DFT results

r2SCAN+rVV10 shifted to the HSE06 gap predicts that AgBr5 (space group P21/m) has a refractive index n for 589 nm light polarised at 47° to the c axis of 1.76, a real part of the refractive index at 589 nm with the electric field 33° off the a axis of 3.01 and an index of refraction for b-polarized light (589 nm) of 3.20.

r2SCAN meta-GGA gives LaRh2As (space group Cmcm) a formation energy from the elements of -1.01 eV atom⁻¹.

In the lab, K5V3F14 (chiolite type, P4/mnc) shows an ordered moment of 0.8 μB (single crystal, for V, 4.2 K, V(1) site, approximate, antiparallel to V(2), neutron diffraction). HSE06 hybrid DFT predicts that K5V3F14 (space group Cccm) has a maximum absolute local magnetic moment on V (atomic-sphere integration) of 1.55 Bohr magnetons.

r2SCAN meta-GGA predicts that La5CO4 (space group Immm) has a number of 2p electrons per oxygen atom in filled states of 4.8 and an occupied O 2p band center relative to the Fermi level of -5.10 eV.

r2SCAN shifted to the HSE06 gap gives La2MnZnAs2O2 (space group P-4m2) a refractive index extrapolated to infinite wavelength of 2.95, an ε∞ of 8.72, an index of refraction at 589 nm of 3.52, a long-wavelength birefringence of 0.240, a birefringence at 589 nm of 0.483 and a direct absorption onset at α = 1 μm⁻¹ of 2.05 eV.

r2SCAN+rVV10 gives CaSnSb (space group Cmcm) a lightness in the CIE L*a*b* color space of 85, a colour parameter a* of 1, a CIE 1976 b* coordinate of 1 and a CIELAB chroma C* of 1.

r2SCAN meta-GGA gives YFe3Co2 (space group P6/mmm) a formation energy from the elements of -0.09 eV atom⁻¹.

r2SCAN meta-GGA predicts that Ba5GaSi2 (space group I4/mcm) has a number of 3p electrons per silicon atom in filled states of 4.0 and an occupied Si 3p band center relative to the Fermi level of -1.48 eV.

r2SCAN+rVV10 gives BaAgNpSe3 (space group Cmcm) a Np atomic magnetic moment μ(Np) of 3.75 Bohr magnetons.

r2SCAN+U gives Sr2FeAl3O8 (space group P21) an elastic tensor component C44 of 47.5 GPa, an elastic tensor component C55 of 54.1 GPa, an elastic tensor component C66 of 36.7 GPa, an elastic tensor component C15 of 6.5 GPa, an elastic tensor component C25 of -2.6 GPa and an elastic tensor component C35 of 0.7 GPa.

r2SCAN meta-GGA predicts that La8RhCu2 (space group C2/m) has a ρ × λ (worst axis) of 29.9 ×10⁻¹⁶ Ω m².

r2SCAN meta-GGA gives Hf3SnO8 (space group P2) an EFG Vzz (Sn) of 3.62 ×10²¹ V/m² and a η of the EFG at Sn of 0.38.